Calculated properties

compound, space group, functional, result, expt.
B1 PbTe, -, HSE06, calculated minimum direct band gap 1.15 eV, "smallest direct gap = 0.32 eV (rocksalt, 300 K, direct)"
CrVO4-type InPO4, -, HSEsol, calculated minimum direct band gap 4.89 eV; calculated band gap including spin-orbit coupling 4.58 eV; mass per unit volume 4.87 g/cm^3; decomposition energy (negative if stable) -55 meV atom⁻¹, "band gap = 4.5 eV (orthorhombic), density = 4.9 g/cm³ (orthorhombic, 298 K)"
BeZn3Se4, "P-43m, No. 215", HSE06, calculated minimum direct band gap 3.05 eV; calculated band gap including spin-orbit coupling 2.91 eV, -
stannite ZnCu2GeS4, "I-42m, No. 121", r2SCANh, calculated minimum direct band gap 1.53 eV; calculated band gap including spin-orbit coupling 1.51 eV; mass per unit volume 4.41 g/cm^3; decomposition energy (negative if stable) 5 meV atom⁻¹, "band gap = 2.25 eV (stannite, 300 K, direct), density = 4.354 g/cm³ (stannite, 300 K, X-ray)"